Computed values

a-InGaZnO4 functionalized with OH at 6.9 groups/nm², O atom (in C2H7OSn; bonded to H and Sn; accepting an H bond from O, donating an H bond to O) of the adsorbed product of the step O-SnMe3* + H2O → O-SnMe2(OH)* + CH4 (earlier: SnMe4 binds at O-H and loses Me as CH4), coverage = 0.86/nm2 / PBEsol ΔSCF on r²SCAN+rVV10 geometries (remark: not checked against measurements; one small patch, and a learned potential made the glass; the surface is metastable, as it has a lower form; the product may have lower forms) / core-level O 1s binding-energy shift (relative to O bonded to 2 H in gaseous H2O): -3.82 eV
amorphous ternary oxide containing gallium and zinc in a mole ratio of 1 to 5, O atom (of a hydroxyl; neighbours Zn at 1.92 Å (which has 4 O), Zn at 1.95 Å (4 O); H at 0.991 Å; 0.99 Å from the defect) at interstitial H (charge +1; as a hydroxyl; nearest metals Zn at 2.5 Å, Zn at 2.5 Å, Zn at 2.6 Å, Zn at 2.8 Å and Zn at 2.9 Å) / LAK ΔSCF on r²SCAN geometries (remark: a learned potential made the glass; includes a lasting rearrangement of the glass; without the cell's charged background, about 0.2 eV higher per unit of positive charge) / core-level O 1s binding-energy shift (relative to its element's mean in the defect-free film): 1.20 eV
amorphous In2O3, O atom (neighbours In at 2.04 Å (which has 5 O), In at 2.06 Å (6 O), In at 2.07 Å (5 O); 2.57 Å from the defect) at an O vacancy holding one H (charge +1; as H on metal; the missing O was bonded to 4 In; nearest metals In at 2.1 Å, In at 2.1 Å, In at 2.4 Å, In at 2.5 Å and In at 3.5 Å) / r²SCAN ΔSCF (remark: not checked against measurements; a learned potential made the glass; without the cell's charged background, about 0.2 eV higher per unit of positive charge) / core-level O 1s binding-energy shift (relative to its element's mean in the defect-free film): 0.04 eV
orthorhombic Hf0.5Zr0.5O2 between W(001) electrodes with 6.0 more O per nm², O atom (bonded to 2 Zr at 2.11 to 2.18 Å and 1 W at 2.11 Å; 1.8 Å from the defect's centre; 2.0 Å into the orthorhombic Hf0.5Zr0.5O2 from the electrode's outer plane that the polarization points towards) at an O vacancy (2.1 Å into the orthorhombic Hf0.5Zr0.5O2 from the electrode's outer plane that the polarization points towards) in a stack / PBEsol ΔSCF on r²SCAN geometries (remark: atoms' shifts narrowly missed their lab check; one small model of the interface; the stack has a lower, rebuilt form) / core-level O 1s binding-energy shift (relative to the same atom without the defect): 0.30 eV / initial-state part of the O 1s shift (relative to the same atom without the defect): 0.40 eV / final-state (screening) part of the O 1s shift (relative to the same atom without the defect): -0.10 eV